Simulation summary

CdCo2F6 (space group No. 162) by GGA-PBEsol -> largest local spin magnetic moment μ_spin 2.619 Bohr magnetons
MgV4O8 (space group No. 6) by HSE -> largest local spin magnetic moment μ_spin 1.559 Bohr magnetons